crystal, space group, case, functional, remark, result
tetragonal Fe2NiAs, I-4, "(110) surface, thickness t = 12.9 Å", PBEsol, -, net magnetic moment 1.13 μB per atom
PdNi2, P-3m1, "(10-10) surface, 9.0 Å film", r2SCAN+rVV10, -, calculated band gap 0.00 eV
monoclinic GaAlO3, Cm, "substitutional chlorine impurity at the oxygen site (site 1 of 9), substitution level 1/27", SevenNet-l3i5 (machine-learned potential), -, substitution energy 5.84 eV
tetragonal MgTaPt2, P4/mmm, -, HSE06, doubtful: it includes the strain energy of another functional's geometry, formation energy -0.86 eV per atom
rhombohedral ZnHfN2, R-3m, "(11-20) surface, thickness t = 9.9 Å", HSE06, -, surface energy 1.25 J/m²
monoclinic Zr6SiGe5, C2, -, PBEsol, -, volume 18.1 Å³ per atom
hexagonal niobium diselenide (NbSe2), P63/mmc, "substitutional antimony impurity at the selenium site (site 2 of 2), substitution level 1/32", rVV10, -, density of states within about 0.4 eV of the Fermi level 0.670 states/eV per atom
orthorhombic AgTe3I, Pmna, "substitutional selenium impurity at the tellurium site (3-fold site), substitution level 1/24", LDA, doubtful: it includes the strain energy of another functional's geometry, substitution energy -0.07 eV
scheelite-type LiBiF4, -, "substitutional oxygen impurity at the fluorine site, substitution level 1/16", PBEsol, -, net spin moment of the cell 1 μB; largest spin moment on one atom 0.339 μB
trigonal TaWMo2N4, P-3m1, "substitutional titanium impurity at the molybdenum site, substitution level 1/8", r2SCAN+rVV10, -, substitution energy -3.48 eV
monoclinic Zn3Ta2O8, C2/c, "substitutional zirconium impurity at the tantalum site, substitution level 1/4", LDA, "doubtful: the moment doesn't fit the electron count, so bands are partly filled on this k-mesh", net spin moment of the cell 0.849 μB; largest spin moment on one atom 0.131 μB
NaNb3O8, Pmmn, "Ta substituting for Nb (4-fold site), 1 in 12", LDA, doubtful: it includes the strain energy of another functional's geometry, substitution energy -0.33 eV
La2PdSi3, P6/mmm, "neutral La interstitial, 24-atom cell, from the pure elements", r2SCAN, -, formation energy 4.21 eV
Be3HgZn2Te6, P3m1, "neutral Be vacancy (site 2 of 3), 36-atom cell", LDA, -, net spin moment of the cell 0.069 μB; largest spin moment on one atom 0.006 μB
monazite-type lanthanum chromate(V), -, -, vdW-DF2, -, largest spin moment on one atom 0.853 μB
tetragonal Sc2FeAl4Ge2, I4/mmm, "(100) surface, thickness t = 8.0 Å", r2SCAN, doubtful, density of states within about 0.2 eV of the Fermi level 0.463 states/eV per atom; spin polarisation near the Fermi level -14.28 %; largest spin moment on one atom 2.446 μB